DFT results

(110) PdNiIn₂ surface (space group Fm-3m), 9.0 Å slab
functional: TM
workfunction: 4.5 eV